Computed values

compound & symmetry & theory & Poisson's ratio (Hill average) & longitudinal speed of sound in a polycrystal [km/s] & transverse speed of sound in a polycrystal [km/s] & elastic Debye temperature [K] & measured \\
\hline
Al (aluminum) & Fm-3m & r²SCAN+rVV10 & 0.310 & 7.220 & 3.786 & 502.0 & Poisson's ratio = 0.34 (face-centered cubic), longitudinal speed of sound = 6374 m/s, or 6.374 km/s (293 K), transverse speed of sound = 3.08 km/s (293 K, isotropic solid), Debye temperature = 428 K (low-temperature value) \\
Mn (manganese) & Fm-3m & DFT (LDA) & 0.315 & 7.740 & 4.022 & 620.3 & Mn (A12, I-43m): Poisson's ratio = 0.236, longitudinal speed of sound = 5.56 km/s; Mn (I-43m): Debye temperature = 420 K; Mn (complex cubic, I-43m): transverse speed of sound = 3332 m/s (polycrystal) \\